[transition-state theory on r²SCAN+rVV10] a-HfO₂ slab with 6.7 surface OH per nm², reaction O-H* + Hf(NO3)4 → O-Hf(NO3)3* + HNO3 at a full inhibitor layer of aniline (bound by aniline + OH* → C6H6N* + H2O; 4.2 per nm²), less one molecule per cell,, 1.19 nm² cell, gas at 10 Pa (remark: not checked against measurements; from a constrained structure, not a true saddle; one patch of a glass that a learned potential made; with estimated vibrations): lg(r_net / s⁻¹) per site, competing pathways excluded, T = 150 °C = 0.0, lg(r_net / s⁻¹) per site, competing pathways excluded, T = 250 °C = -0.8, lg(r_net / s⁻¹) per site, competing pathways excluded, T = 350 °C = -1.2